Simulation summary

Calculations on the (110) face of BaAu₂Al₃ (space group C2/m, no. 12) (8.4 Å film) with PET-OMat-S (machine-learned potential) yield a surface energy of 0.76 J/m2.
Calculations on the (100) face of Y₂Sc₂CSn₂ (space group I4/mmm, no. 139) (11.2 Å film) with GGA-PBEsol yield a surface energy of 1.54 J/m2.
Calculations on the (110) surface of MgY2Ag (space group P4/mmm) (5.2 Å film) with PET-OMat-S (machine-learned potential) yield a surface energy of 0.90 J/m2.
With GGA-PBEsol, we obtain for the (010) face of Ga₅P₄Sb (space group Cm, no. 8) (7.9 Å film) a surface energy of 0.74 J/m2.
With MS-B86bl, we obtain for the (100) face of BaCu₂Sb₂ (space group P4/nmm, no. 129) (9.3 Å film) (remark: doubtful: it includes the strain energy of another functional's geometry) a surface energy of 0.59 J/m2.
With r²SCAN, we obtain for the (11-20) face of Cd₃Zn₂SeTe₄ (space group R3m, no. 160) (8.8 Å film) a surface energy of 0.26 J/m2.
With GGA-PBEsol, we obtain for the (001) face of Mg₂YGa₄ (space group C2/c, no. 15) (14.4 Å film) a surface energy of 1.00 J/m2.
Calculations on the (11-20) face of CaRuGa₂ (space group R-3m, no. 166) (4.2 Å film) with r²SCAN yield a surface energy of 1.07 J/m2.